DFT results

C at the bcc Mo Σ5 (310)[001] symmetric tilt GB, lowest-energy interstitial site, one solute atom per 0.78 nm² by r2SCAN (remark: this method missed its lab check) -> solute segregation energy, referenced to an interstitial site in bulk Mo (negative values favour segregation) -2.31 eV